With PBEsol, we obtain for As1 Hg1 P1 (P3m1, No. 156) (remark: without LO-TO splitting) a top zone-centre optical mode of 405 1/cm.
Calculations on a Ba9 Ga4(110) slab (I4/m, No. 87) (9.4 Å thick film) with HISS yield an electronic density of states near the Fermi level (within about 0.2 eV) of 1.156 states/eV per atom.
With EV93, we obtain for Al2 La1 Y1 (P4/mmm, No. 123) an electronic density of states near the Fermi level (within about 0.4 eV) of 0.500 states/eV per atom.
With r2SCAN+D4, we obtain for $\mathrm{Vac_{S}}^{0}$ in Al2 S1 Se2 (I4$_{1}$md, No. 109) (30-atom host supercell, chemical potentials taken from the elemental phases) a formation enthalpy of 3.83 eV.
With MACE-MPA-0 (machine-learned potential), we obtain for C2 Ti1 V2 (R$\bar{3}$m, No. 166) a heat of formation of -0.65 eV atom⁻¹.
Calculations on a Nb1 Ti1(110) slab (P4/nmm, No. 129) (6.9 Å thick film) with PBEsol yield a γ$_{surf}$ of 2.10 J/m^2.
Calculations on a Ca1 F6 Ti1(100) slab (C2/m, No. 12) (4.1 Å thick film) with PBEsol yield an EA of 4.37 eV.
Calculations on $\mathrm{Pt_{Ir}}$ (site 1 of 3) in Ge3 Ir4 La2 Rh1 (C222, No. 21) (sublattice concentration 1/12) with MACE-MPA-0 (machine-learned potential) yield an energy of substitution of -0.20 eV.
With BEEF-vdW, we obtain for Au2 In7 Sr3 (C2/m, No. 12) (remark: doubtful: it includes the strain energy of another functional's geometry) a heat of formation of -0.36 eV atom⁻¹.
Calculations on a Pt(10$\bar{1}$1) slab (P6$_{3}$/mmc, No. 194) (8.6 Å thick film) with PBEsol yield a work function of 5.67 eV. In the lab, Pt (phase not stated) shows a work function of 5.65 eV (clean surface in vacuum).
Calculations on $\mathrm{In_{Mg}}$ (site 2 of 3) in Cd3 Mg3 Se2 Te4 (P3m1, No. 156) (sublattice concentration 1/9) with HSE06 yield a computed largest energy gap near the Fermi level of 1.379 eV and a computed energy gap between occupied and unoccupied states of 0.000 eV.
With PET-OMAD-S (machine-learned potential), we obtain for Cu1 Si1 Sr2 (R3m, No. 160) a Hill-averaged shear modulus G$_{H}$ of 36.09 GPa, a Hill Young's modulus E$_{H}$ of 80.66 GPa, a C11 of 72.70 GPa, a C12 of 12.28 GPa, a C13 of 6.80 GPa and a C33 of 126.9 GPa.